Computed values

## CaRh₃Sn₆ (Cmcm)
r²SCAN results
V/N: 22.5 A^3/atom

## AgGa₅Zn (C2/c)
r²SCAN results
V/N: 18.0 A^3/atom

## C₂GaMn₆Sn (P4/mmm)
r²SCAN results
V/N: 13.3 A^3/atom

## SrPtAl3 (I4mm)
r²SCAN results
V/N: 20.8 A^3/atom